Calculated properties

| Compound | Case | Theory | Remark | Result |
|---|---|---|---|---|
| α-cristobalite SiO2(101) with 4.9 single silanols per nm² | surface Si atom (bonded to 3 O, and to F of the adsorbate; 1.4 Å below the adsorbate-free surface's top heavy atom) beside reacted F2 (split into F (on Si) and FHO (with OH from the slab, with no bond to the surface)), coverage 0.61 per nm² | PBEsol ΔSCF on r2SCAN+rVV10 geometries | its lab check passed, but had no case like this; other products may be lower | core-level Si 2p3/2 binding energy (from the vacuum level of the adsorbate-free surface, calibrated to one measured line) 108.81 eV; core-level Si 2p3/2 binding-energy shift (relative to the substrate's own line) 0.41 eV |
| Si(100)-(2×1) with the dangling bond of every dimer atom saturated by one Cl | surface Si atom (bonded to Cl and 2 Si, and to O of the adsorbate; 1.9 Å below the adsorbate-free surface's top heavy atom) beside reacted HCOOH (inserted into a surface Si-Si bond), areal coverage of 0.85 per square nanometer | PBEsol ΔSCF on r2SCAN+rVV10 geometries | other products may be lower | core-level Si 2p3/2 binding energy (from the vacuum level of the adsorbate-free surface, calibrated to one measured line) 106.39 eV; core-level Si 2p3/2 binding-energy shift (relative to the substrate's own line) 1.39 eV |
| bare NiSi(010), in the setting Pnma, whose b is the shortest axis | surface Si atom (bonded to 4 Ni and Si, and to Cl of the adsorbate; 0.1 Å above the adsorbate-free surface's top heavy atom) beside reacted GaCl3 (split into Cl2Ga (on Ni and Si) and Cl (on Si)), coverage 0.89 per nm² | RPBE ΔSCF on r2SCAN+rVV10 geometries | its lab check passed, but had no case like this; the thin slab distorts; the surface is metastable, as it has a lower form; other products may be lower | core-level Si 2p3/2 binding energy (from the Fermi level, calibrated to one measured line) 99.84 eV; core-level Si 2p3/2 binding-energy shift (relative to the substrate's own line) 0.16 eV |